First-principles data

At the DFT (r2SCAN) level, Sr3BN3 (P4/mmm) shows a magnetic moment of 0.0 μB/atom.
At the DFT (r2SCAN) level, Ir2ZrMgSb2 (P-4m2) shows a mean atomic volume of 21 Å3/atom.
At the DFT (r2SCAN) level, trirutile-type Al2TeO6 shows a density of 5.32 g/cm³, an energy above the lowest-energy combination of other phases of -128 meV atom⁻¹ and a cohesive energy per atom of 5.32 eV atom⁻¹.
According to GW (G0W0@r2SCAN), SrCa3O4 (Pm-3m) has a computed E_gap of 6.1 eV.